First-principles data

Q: What does PET-OMat-S (machine-learned potential) give for SnGe<sub>2</sub>Si<sub>2</sub> (Imm2) (+4.5% uniaxial strain along [100], other dimensions held)?
A: The energy relative to the unstrained cell is 16.95 meV/atom and the uniaxial stress, positive in tension is 4.690 GPa.

Q: What does DFT-HSE06 give for CuUP<sub>2</sub> (I4/mmm) (+1.5% biaxial strain in the (001) plane) (remark: doubtful)?
A: The energy relative to the unstrained cell is 4.693 meV/atom and the mean in-plane stress, positive in tension is 2.752 GPa.

Q: What does DFT-r2SCAN give for MnAl (Pm-3m) (+0.8% biaxial strain in the (001) plane) (remark: doubtful)?
A: The energy relative to the unstrained cell is 0.646 meV/atom and the mean in-plane stress, positive in tension is 0.777 GPa.

Task: estimate the DFT-r2SCAN result for Ag<sub>5</sub>LaSe<sub>4</sub> (C2/m) (+1.6% biaxial strain in the (100) plane).
Answer: energy relative to the unstrained cell 2.035 meV/atom and mean in-plane stress, positive in tension 0.855 GPa

Task: estimate the PET-OMat-S (machine-learned potential) result for Al<sub>8</sub>PtCoMo<sub>2</sub> (R3) (-3% biaxial strain in the (10-10) plane).
Answer: energy relative to the unstrained cell 24.71 meV/atom and mean in-plane stress, positive in tension -8.778 GPa

Q: What does SOGGA give for HfN (P-62m) (-3% biaxial strain in the (0001) plane)?
A: The energy relative to the unstrained cell is 36.30 meV/atom and the mean in-plane stress, positive in tension is -15.77 GPa.

Task: estimate the SevenNet-0 (machine-learned potential) result for Nb5W4Co (P4/mmm) (+1.5% biaxial strain in the (100) plane) (remark: not the ground state).
Answer: energy relative to the unstrained cell 4.550 meV/atom and mean in-plane stress, positive in tension 2.934 GPa

Task: estimate the SevenNet-0 (machine-learned potential) result for Pb<sub>7</sub>S<sub>3</sub>SeTe<sub>3</sub> (R3m) (-4.5% biaxial strain in the (10-10) plane, other dimensions held).
Answer: energy relative to the unstrained cell 42.70 meV/atom and mean in-plane stress, positive in tension -5.497 GPa

Task: estimate the MEAM (force field) result for CuAg<sub>7</sub> (R-3m) (-2% biaxial strain in the (0001) plane).
Answer: energy relative to the unstrained cell 8.690 meV/atom and mean in-plane stress, positive in tension -4.517 GPa

Q: What does PET-OMat-S (machine-learned potential) give for CoLaGe<sub>3</sub> (I4mm) (-2% biaxial strain in the (001) plane)?
A: The energy relative to the unstrained cell is 8.571 meV/atom and the mean in-plane stress, positive in tension is -3.793 GPa.

Q: What does r²SCAN+D3(BJ) give for TiZrHf<sub>2</sub>Se<sub>8</sub> (P2) (+0.8% biaxial strain in the (100) plane)?
A: The energy relative to the unstrained cell is 1.265 meV/atom and the mean in-plane stress, positive in tension is 1.121 GPa.

Q: What does DFT-r2SCAN give for Ti4Mn3Fe (P4/mmm) (+3% biaxial strain in the (100) plane) (remark: doubtful)?
A: The energy relative to the unstrained cell is 26.28 meV/atom.

Task: estimate the DFT (LDA) result for Rb2K2AuBr2Cl (P2/m) (+3.6% biaxial strain in the (001) plane, other dimensions held).
Answer: energy relative to the unstrained cell 12.23 meV/atom and mean in-plane stress, positive in tension 1.527 GPa

Q: What does DFT-r2SCAN give for rhombohedral platinum mercury fluoride (PtHgF6) (R-3) (+1.6% [0001] uniaxial strain, lateral dimensions fixed)?
A: The energy relative to the unstrained cell is 0.026 meV/atom and the uniaxial stress, positive in tension is 0.880 GPa.

Q: What does DFT-r2SCAN give for SnAg<sub>4</sub> (C2/m) (+1.2% biaxial strain in the (100) plane)?
A: The energy relative to the unstrained cell is 1.141 meV/atom and the mean in-plane stress, positive in tension is 0.846 GPa.

Task: estimate the DFT-PBEsol result for Ga<sub>4</sub>In<sub>3</sub>Sb<sub>3</sub>As<sub>4</sub> (R3m) (-3% biaxial strain in the (10-10) plane, other dimensions held).
Answer: energy relative to the unstrained cell 22.68 meV/atom and mean in-plane stress, positive in tension -4.561 GPa

Task: estimate the PET-OMat-S (machine-learned potential) result for GaIn<sub>4</sub>P<sub>3</sub>As<sub>2</sub> (Imm2) (+2% biaxial strain in the (001) plane).
Answer: energy relative to the unstrained cell 5.259 meV/atom and mean in-plane stress, positive in tension 1.578 GPa

Task: estimate the DFT-r2SCAN result for TaMo2B2 (P4/mbm) (+1.6% biaxial strain in the (001) plane) (remark: doubtful).
Answer: energy relative to the unstrained cell 11.51 meV/atom

Q: What does DFT (LDA) give for ZnPo (P6<sub>3</sub>mc) (+3% biaxial strain in the (0001) plane, other dimensions held)?
A: The energy relative to the unstrained cell is 17.71 meV/atom and the mean in-plane stress, positive in tension is 2.897 GPa.

Q: What does N12 give for rock-salt GaN (Fm-3m) (+1.5% biaxial strain in the (110) plane, other dimensions held)?
A: The energy relative to the unstrained cell is 6.934 meV/atom and the mean in-plane stress, positive in tension is 8.094 GPa.

Q: What does PET-OMat-S (machine-learned potential) give for Zr8OsRu (P-1) (+0.8% uniaxial strain along [001])?
A: The energy relative to the unstrained cell is 0.562 meV/atom and the uniaxial stress, positive in tension is 1.063 GPa.

Task: estimate the PET-MAD-S 1.6 (machine-learned potential) result for ZnMgCd<sub>6</sub>S<sub>6</sub>Se<sub>2</sub> (Fmm2) (+3.6% biaxial strain in the (010) plane).
Answer: energy relative to the unstrained cell 18.30 meV/atom and mean in-plane stress, positive in tension 3.252 GPa

Task: estimate the MACE-MPA-0 (machine-learned potential) result for Hf4PtPd (P4/mmm) (+1.5% biaxial strain in the (001) plane, other dimensions held).
Answer: energy relative to the unstrained cell 9.364 meV/atom and mean in-plane stress, positive in tension 4.988 GPa

Q: What does OFR2 give for IrRhSi2 (P21/m) (+1% biaxial strain in the (010) plane)?
A: The energy relative to the unstrained cell is 2.580 meV/atom and the mean in-plane stress, positive in tension is 3.067 GPa.

Task: estimate the PET-OMAD-S (machine-learned potential) result for TiSb<sub>3</sub>P (Pm) (+3% uniaxial strain along [010], other dimensions held).
Answer: energy relative to the unstrained cell 4.964 meV/atom and uniaxial stress, positive in tension 2.227 GPa

Task: estimate the AM05 result for Si (Pm-3m) (+0.75% biaxial strain in the (001) plane) (remark: doubtful: the k-mesh, or the interpolation on it, may be too coarse).
Answer: energy relative to the unstrained cell 1.973 meV/atom and mean in-plane stress, positive in tension 2.416 GPa

Q: What does PET-OMAD-S (machine-learned potential) give for AlGa<sub>6</sub>N<sub>2</sub>As<sub>5</sub> (Cm) (-3.6% uniaxial strain along [010], other dimensions held)?
A: The energy relative to the unstrained cell is 11.94 meV/atom and the uniaxial stress, positive in tension is -5.848 GPa.

Q: What does DFT-r2SCAN give for CsCl-type InRh (-1.5% biaxial strain in the (001) plane) (remark: doubtful)?
A: The energy relative to the unstrained cell is -4.927 meV/atom.

Task: estimate the PET-OMAD-S (machine-learned potential) result for Ga<sub>2</sub>Ca<sub>2</sub>O<sub>5</sub> (Ima2) (+1.2% uniaxial strain along [010]).
Answer: energy relative to the unstrained cell 0.924 meV/atom and uniaxial stress, positive in tension 2.050 GPa

Task: estimate the N12 result for AgCuBa<sub>2</sub>Sb<sub>2</sub> (P-6m2) (-2% uniaxial strain along [11-20]).
Answer: energy relative to the unstrained cell 3.035 meV/atom and uniaxial stress, positive in tension -1.672 GPa

Task: estimate the DFT-PBEsol result for HfIn<sub>2</sub>SiO<sub>7</sub> (Cm) (+0.8% uniaxial strain along [001]).
Answer: energy relative to the unstrained cell 0.224 meV/atom and uniaxial stress, positive in tension 0.827 GPa

Task: estimate the DFT-PBEsol result for Sc<sub>2</sub>SrS<sub>3</sub>O (Cmc2<sub>1</sub>) (+2.25% biaxial strain in the (001) plane, other dimensions held).
Answer: energy relative to the unstrained cell 8.151 meV/atom and mean in-plane stress, positive in tension 2.917 GPa